Computed values

wurtzite AlN with Zn on 8.33% of the cation sites and Hf on 8.33% of the cation sites, (0001) film at -1% biaxial strain, one quasi-random Al40Zn4Hf4N48 cell, single domain by DFT (LDA) (remark: not checked against measurements) => elastic constant C11 369 GPa, elastic constant C12 160 GPa, elastic constant C13 125 GPa, elastic constant C33 339 GPa, elastic constant C44 96 GPa